First-principles data

r2SCAN+rVV10 gives orthorhombic IrLaSr2 in Amm2 a formation energy per atom of -0.29 eV/atom.
r2SCAN+rVV10 predicts that monoclinic (H3O)2SiF6·2H2O in P21/c has a formation energy per atom of -1.80 eV/atom.
DFT-r2SCAN gives Mg3Au4Ga2 in C2/m a formation energy per atom of -0.45 eV/atom.
r2SCAN+rVV10 gives monoclinic C14H21NO in P21 a formation energy per atom of -0.13 eV/atom.
DFT-r2SCAN predicts that hexagonal AgLaSn in P-6m2 has a formation energy per atom of -0.65 eV/atom.
DFT-r2SCAN gives orthorhombic Ag4InZn8 in Pmm2 a formation energy per atom of 0.00 eV/atom.
DFT-r2SCAN predicts that rhombohedral AgLiO6Pa2 in R3 has a formation energy per atom of -3.04 eV/atom.
DFT-r2SCAN predicts that orthorhombic AlSbSn2V12 in Pmmm has a formation energy per atom of -0.16 eV/atom.
r2SCAN+U gives Na3Li3CoF8 in C2/m a formation energy per atom of -2.89 eV/atom.
DFT-r2SCAN predicts that tetragonal Co2PdSc3 in P4/mmm has a formation energy per atom of -0.53 eV/atom.
DFT-r2SCAN predicts that tetragonal LaNbRu2 in P4/mmm has a formation energy per atom of -0.20 eV/atom.
DFT-r2SCAN predicts that RbFeCoP2 in I-4m2 has a formation energy per atom of -0.52 eV/atom.